First-principles data

| Formula | Case | Method | Remark | Vacuum-referenced energy of the slab's lowest unoccupied state after reaction and desorption of any volatile product [eV] |
|---|---|---|---|---|
| (111)-oriented silicon in which every top surface atom carries one H atom | etch step (*Si)3Si• + BCl3(g) → (*Si)3SiCl + BCl2(g) (the dangling bond taking Cl from BCl3), in-plane cell area of 1.15 nm² | HSE06-D3(BJ)//r²SCAN+rVV10 | its k-points omit Γ, so the gap may be too wide | -3.65 |